Simulation summary

NbS2(001) surface in I41/amd, film thickness 4.8 Å by PBEsol → surface formation energy 0.63 J m-2
eta-MgZn2(10-10) surface in P63/mmc, film thickness 13.4 Å by r2SCAN → surface formation energy 0.89 J m-2